Simulation summary

Within Stillinger-Weber (force field), Zn$_{8}$SeTe$_{7}$ (No. 115) is found to have a lowest zone-center optical phonon frequency (negative if imaginary) of 57.80 cm^-1.
strontium titanium zirconium oxide (Sr$_{3}$Ti$_{2}$ZrO$_{9}$) (No. 164) was studied in rigid-ion Morse (force field), where its lowest zone-center optical phonon frequency (negative if imaginary) equals 109.0 cm^-1.
Within GGA-PBEsol, MgCu2SiSe4 (Pmn21) (-1.2% uniaxial strain along [010]) is found to have a lowest zone-center optical phonon frequency (negative if imaginary) of 40.72 cm^-1.
cadmium zinc selenide (CdZn$_{3}$Se$_{4}$) (No. 160) was studied in HSE, where its lowest zone-center optical phonon frequency (negative if imaginary) equals 35.53 cm^-1.
Within optPBE-vdW, B1 ZrN (applied [001]–[110] shear of +2.25%) is found to have a lowest zone-center optical phonon frequency (negative if imaginary) of 472.5 cm^-1.
Within r²SCAN, C$_{3}$GeSi$_{6}$ (No. 160) is found to have a lowest zone-center optical phonon frequency (negative if imaginary) of 95.00 cm^-1.
Within SevenNet-0 (machine-learned potential), Fe$_{3}$Ir intermetallic (No. 223) is found to have a lowest zone-center optical phonon frequency (negative if imaginary) of 77.74 cm^-1.
lanthanum copper carbide (LaCuC$_{2}$) (No. 38) was studied in PET-OMat-S (machine-learned potential), where its lowest zone-center optical phonon frequency (negative if imaginary) equals 135.8 cm^-1.
Within r²SCAN, Sb$_{4}$GaNAs$_{4}$ (No. 82) (lattice parameters set to In$_{4}$GaNAs$_{4}$ values) is found to have a lowest zone-center optical phonon frequency (negative if imaginary) of 21.54 cm^-1.
molybdenum tungsten nitride (Mo$_{2}$W$_{3}$N$_{5}$) (No. 187) was studied in GGA-PBEsol, where its lowest zone-center optical phonon frequency (negative if imaginary) equals 50.16 cm^-1.
Within PET-OMat-S (machine-learned potential), Ca$_{2}$Rh$_{3}$Ni intermetallic (No. 166) (uniaxially strained by +2% along [1$\bar{1}$00], zero transverse strain) is found to have a lowest zone-center optical phonon frequency (negative if imaginary) of 99.09 cm^-1.
Within r²SCAN, BaInBO3F2 (P63/m) is found to have a lowest zone-center optical phonon frequency (negative if imaginary) of 71.57 cm^-1, a κ$_{l}$,avg (300 K) of 1.321 W/(m·K), a lattice thermal conductivity perpendicular to the c axis at 300 K of 1.094 W/(m·K), a lattice thermal conductivity in the c direction at 300 K of 1.774 W/(m·K) and an isotopically pure lattice thermal conductivity κ$_{pure}$ at 300 K, averaged over x, y and z of 1.337 W/(m·K).